{"formula": "product complex of the gas-phase protolysis MoCp(CO)2(NO) + N2H4 → Mo(NH2NH)(CO)2(NO) + CpH", "case": "S = 0", "xc": "r²SCAN-D4//ωB97X-D3(BJ)", "remark": "not checked against measurements", "H(298 K) − ΣH(free reactants, 298 K) [kJ mol⁻¹]": 64.4}
{"formula": "exit-channel complex of the gas-phase AlF3 + TiCl4 → AlClF2 + TiCl3F ligand exchange", "case": "S = 0", "xc": "ωB97M-V//ωB97X-D3(BJ)", "remark": "not checked against measurements", "H(298 K) − ΣH(free reactants, 298 K) [kJ mol⁻¹]": -110.4}